DFT results

## MgFeRhPt (110) surface (space group F4̄3m), 6.4 Å thick layer
r2SCAN results
work function: 4.48 eV

## Ca₃Mg₄La (110) surface (space group P4/mmm), 8.3 Å thick layer
HSE06 results
work function: 3.13 eV

## WNi₂ (110) surface (space group Immm), 8.5 Å thick layer
PBEsol results
work function: 5.09 eV

## Sc₆Au₅Ag, (010) film, thickness ≈ 7 Å, indexed as {110} in the underlying cubic cell, Li substituted for the outermost Au
PBEsol results
work function: 3.65 eV

## Co₃Pt₃Ni₂ (100) surface (space group Immm), 3.6 Å thick layer
r2SCAN results
work function: 4.90 eV

## BaSr₂Cu (112̄0) surface (space group R3̄m), 4.3 Å thick layer
r2SCAN+SOC results
work function: 2.49 eV

## Mg2NiGa3 (space group Cmcm), (010) surface, 12.7 Å film
r2SCAN results
work function: 3.97 eV

## FePt₃Ga (001) surface (space group C2/c), 8.7 Å thick layer
HISS results
work function: 5.05 eV

## Mg₂NiAg (110) surface (space group Fm3̄m), 11.1 Å thick layer
r2SCAN results
work function: 4.06 eV

## SrCu₃Si₂ (101̄0) surface (space group P6₃/mmc), 3.5 Å thick layer
optPBE-vdW results
remark: doubtful
work function: 3.70 eV

## Nb₂Sn₃ (001) surface (space group Cmce), 7.1 Å thick layer
HSE06 results
work function: 4.21 eV

## ordered Ta₀.₅Nb₀.₅Mo (110) surface (space group P4/mmm), 9.0 Å thick layer
HSEsol+SOC results
work function: 4.72 eV

## TaSn₂SSe₅ (space group Cm), sheet, 2-layer stack
r2SCAN+D3(BJ)-ATM results
remark: doubtful
work function: 5.35 eV

## Ca₅Pd₄Ag (101) surface (space group P4/mmm), 13.7 Å thick layer
PBEsol results
work function: 3.42 eV

## Ti₅MoCu₂ (100) surface (space group I4/mmm), 4.4 Å thick layer
HSE06 results
work function: 4.01 eV

## Pd₆AlSn₂ (101̄0) surface (space group P6̄2m), 6.1 Å thick layer
r2SCAN results
remark: doubtful
work function: 4.66 eV

## ScHfN₂ (112̄0) surface (space group R3̄m), 9.5 Å thick layer
HSE12s results
work function: 2.85 eV

## MgTaRuIr (space group F-43m), (110) surface, 11.0 Å film
LDA results
work function: 4.35 eV

## rock-salt GaTe (001) surface, 8.7 Å thick layer
HSE06 results
remark: doubtful
work function: 4.84 eV

## MgSn₅ (101̄0) surface (space group P6̄2m), 14.8 Å thick layer
PBEsol results
work function: 4.16 eV

## PdIn₂ (010) surface (space group Fddd), 12.3 Å thick layer
vdW-DF-cx results
work function: 3.90 eV

## YB₂C (010) surface (space group Pbam), 13.6 Å thick layer
r2SCAN results
work function: 3.23 eV

## Mg₃RhCu₂ (110) surface (space group P4/mmm), 6.6 Å thick layer
HSE06 results
remark: doubtful
work function: 4.00 eV

## Rh₃In₄ (0001) surface (space group R3̄m), 21.7 Å thick layer
MVS results
work function: 4.29 eV

## Hf₂Se (101̄0) surface (space group P6₃/mmc), 11.8 Å thick layer
r2SCAN results
work function: 4.01 eV

## PtAuAg₂ (112̄0) surface (space group R3̄m), 8.4 Å thick layer
PBEsol results
work function: 4.64 eV

## HgSn₃SbAs (100) surface (space group P2₁/m), 8.7 Å thick layer
HSE06 results
work function: 4.14 eV

## Pd₂AgSn₈ (100) surface (space group C2/m), 8.2 Å thick layer
PBEsol results
work function: 4.27 eV

## AgAsS (001) surface (space group Pnma), 11.8 Å thick layer
HISS results
work function: 5.17 eV

## Nb₈In (100) surface (space group I4/mmm), 9.8 Å thick layer
PBEsol results
work function: 3.96 eV

## ThCr2Si2-type BaRu₂As₂ (101) surface (space group I4/mmm), 7.8 Å thick layer
PBEsol results
work function: 4.23 eV

## Sr3Cu2Ga7 (space group C2/m), (100) surface, 13.7 Å film
HSE06 results
work function: 3.05 eV